First-principles data

Bi2CrS4 in C2/m / r²SCAN+rVV10 / formation energy -0.55 eV/atom
InGeSb in P3 / r²SCAN+rVV10 / formation energy -0.09 eV/atom
Ga2GeS(211) in I-42d / r²SCAN+rVV10 / surface energy 0.84 J/m2
Ba3SrAl2Os2O12 in Pn-3m / DFT (r2SCAN) / density 7.69 g/cm³ / energy above competing phases 32 meV/atom / cohesive energy 5.83 eV/atom
Ti4CrMnAl2 in P-4m2 / DFT (r2SCAN) / net magnetic moment 0.10 μB/atom
Cu5FeSc6O13 in P-6m2 / hybrid DFT (HSE06) / volume 12.5 Å³/atom
FrAcPo2 in P63/mmc / r²SCAN+rVV10 / formation energy -1.49 eV/atom
Dy2MgS4 in Fd-3m / hybrid DFT (HSE06) (remark: 4f levels left out) / computed least direct gap 2.70 eV
SrTiCu in P4mm / DFT (r2SCAN) / net magnetic moment 0.00 μB/atom
Rh2O3(II)-type Fe2O3 in Pbcn, (210) surface / DFT (r2SCAN) / surface energy 1.06 J/m2; vs lab value: Fe2O3 (R-3c): mean surface energy 1.357 J/m²
Nb3Rh2As2 in Pbam / r²SCAN+rVV10 / formation energy -0.51 eV/atom
Sc3In3N2O2F20 in P1 / hybrid DFT (HSE06) / computed least direct gap 5.43 eV
KNaBaMgI6 in Cc / HSE06 with spin-orbit coupling / spin splitting at the conduction edge in HSE06 0.000 meV / linear coefficient of the conduction edge's spin splitting in HSE06 0.02 eV Å / share of Rashba's pattern in the conduction edge's spins in HSE06 0.00 % / valley splitting of the valence edge in HSE06 0.000 meV / excess of the least direct gap over the band gap with spin-orbit coupling in HSE06 0.03 eV
GaSi3N5 in P21 / DFT (r2SCAN) / net magnetic moment 0.00 μB/atom
SnGe in P21/m / DFT (r2SCAN) / density 5.53 g/cm³ / energy above competing phases 50 meV/atom / cohesive energy 3.52 eV/atom / states at Fermi level 0.03 per eV per atom
ScCrF5 in P21/c / r²SCAN+U (remark: the magnetic order is undecided) / net magnetic moment 0.57 μB/atom